Computed values

CaCoF4 (Cmmm)
functional: r2SCAN+U
energy above hull: 61 meV/atom
density: 3.54 g/cm³